ordered inverse spinel Zn2SnO4 (space group P4122), bismuth-for-zinc substitution, 4c site, 4-fold coordinated by oxygen, average site–O distance 1.99 Å by r²SCAN with HSE06 band edges (remark: not converged with the cell's size; spin-orbit coupling matters here, and is left out; a charge may not be stable; an unsure finite-size correction; the carriers may be the host's own; the host's gap may be too narrow) => E(+3/+2) - E_VBM 0.26 eV, E_CBM - E(+3/+2) 3.01 eV
AlMe2Cl adsorbed on Si(111), with one F on each top Si atom, coverage 0.87 per nm², reacted: AlC2H6FCl (with F from the surface, on Si) by r²SCAN+rVV10 (remark: not checked against measurements; an idealized termination; counts from the monomer, though the vapour can be largely dimers; other products may be lower) => reactive adsorption energy from the gas (negative if exothermic) -0.73 eV
RhAl (space group Pm-3m), off-stoichiometric, +0.2 at.% Al by PBEsol + dilute-defect thermodynamics (remark: the same calculation in r2SCAN missed its lab check on diffusion in compounds; a lower path may exist) => Ea = E_f + Em for diffusion by the Al interstitial mechanism at 300 °C, effective value 7.13 eV
amorphous indium gallium zinc oxide with an atomic ratio of In:Ga:Zn = 3:1:2, O atom (bonded to 2 In and 1 Ga at 1.86 to 2.07 Å), pristine structure from quench run 5 by HSE06 on r²SCAN geometries (remark: such values missed their lab check; a learned potential made the glass) => ¹⁷O quadrupolar coupling constant C_Q 4.81 MHz
one V atom on free-standing monolayer graphene with a pore from four removed atoms (one C and its three nearest neighbours) edged by 6 atoms each bearing one H by rev-vdW-DF2 on r²SCAN+rVV10 geometries (remark: the same calculation in r2SCAN+rVV10 missed its lab check; may not be converged) => saddle-point energy for passing through, measured from the free-atom limit -2.26 eV, transition-state energy for passing through the sheet, relative to an adatom on the pristine sheet -1.00 eV
an 8-layer stack of MoS2 in AbA BcB CaC AbA BcB CaC AbA BcB stacking, sites lettered from the bottom, anions in capitals by optB86b-vdW (remark: not checked against measurements) => cell parameter a (kept at the isolated-layer value) 3.161 Å, binding energy per pair of adjacent layers 25.25 meV/Å^2, potential step (top vacuum minus bottom vacuum) -416.9 mV, out-of-plane polarization P_2D (positive upward) -3.691 pC/m
Al-terminated θ-CuAl2(110) with 4.3 Cl atoms per nm², deposited at random and annealed, mean of 2 samples, cut with its top layer 1.35 Å above the next (Al) layer, termination variant 1, 163 Å² surface cell by PBEsol + Boltzmann transport (remark: the same calculation in r2SCAN missed its lab check on pure metals) => diffuse scattering fraction 1 - p (0 for specular scattering) 0.697, (ρ_film − ρ0)·t/2 for a thick film with two identical surfaces, averaged over current directions 8.71 μΩ cm nm, surface-scattering contribution to the resistivity–thickness product per surface, thick-film limit, current along [001] 8.49 μΩ cm nm, surface-scattering contribution to the resistivity–thickness product per surface, thick-film limit, current along [1-10] 8.91 μΩ cm nm
hydroxylated monoclinic ZrO2(-111), with 4.5 bridging OH per nm², band of the bend of OH bonded to two Zr (the highest in wavenumber of 4 such; one mode per cell) at the reacting site after the step O-H* + MoO2Cl2 → O-MoO2Cl* + HCl, 1.3 nm² cell by GGA-PBEsol (remark: such values missed their lab check in r2SCAN+rVV10; the product may have lower forms) => harmonic frequency 852 1/cm